Q: What does SevenNet-0 (machine-learned potential) give for Co1 Ir3 Nb2 in R-3m?
A: The Voigt–Reuss–Hill shear modulus is 57.34 GPa, the E_Hill is 160.3 GPa, the elastic constant C11 is 336.7 GPa, the elastic constant C12 is 220.5 GPa, the elastic constant C13 is 214.3 GPa and the elastic constant C33 is 399.1 GPa.

Q: What does PBEsol give for ordered Cd0.2Mg0.8Se0.8Te0.2 in Imm2?
A: The Voigt–Reuss–Hill shear modulus is 14.25 GPa, the E_Hill is 38.74 GPa, the isotropic Poisson ratio (VRH) is 0.359, the longitudinal acoustic velocity (polycrystalline average) is 4.071 km s⁻¹ and the transverse elastic wave velocity in the polycrystal is 1.910 km s⁻¹.

Q: What does PET-OMat-S (machine-learned potential) give for ordered Ga0.8Al0.2As in Imm2?
A: The Voigt–Reuss–Hill shear modulus is 38.80 GPa, the E_Hill is 95.97 GPa, the isotropic Poisson ratio (VRH) is 0.237, the Vickers hardness (empirical model) is 5.859 GPa, the longitudinal acoustic velocity (polycrystalline average) is 4.863 km s⁻¹ and the transverse elastic wave velocity in the polycrystal is 2.857 km s⁻¹.

Task: estimate the PET-OMat-S (machine-learned potential) result for Zr2AlSiGe in Imm2.
Answer: Voigt–Reuss–Hill shear modulus 61.78 GPa, E_Hill 158.0 GPa, isotropic Poisson ratio (VRH) 0.279, longitudinal acoustic velocity (polycrystalline average) 5.913 km s⁻¹, transverse elastic wave velocity in the polycrystal 3.275 km s⁻¹ and Debye temperature from elastic wave velocities 415.4 K